| Formula | Space group | Functional | ΔHf [eV per atom] | lab value |
|---|---|---|---|---|
| tetragonal Co2VO4 | I4_1/amd, #141 | r²SCAN+U | -1.76 | - |
| BaMo6S8 | R-3 | r2SCAN | -1.07 | - |
| MnMo2O7 | C2/m | r²SCAN+U | -1.93 | - |
| tetragonal K2LiCrF6 | P4/mmm, #123 | r²SCAN+U | -3.12 | - |
| monoclinic Tl2SeO3 (thallous selenite) | Cm, #8 | r2SCAN | -0.92 | - |
| cubic CrB2 (chromium diboride) | Fd-3m, #227 | PBE | 0.04 | CrB2 (C32, hexagonal, P6/mmm): formation enthalpy -31 kcal/mol, or -0.448 eV/atom |
| LiThAgP2 | P3m1 | r²SCAN+rVV10 | -1.00 | - |
| triclinic AgBe3BSe5 | P1, #1 | HSEsol | -0.60 | - |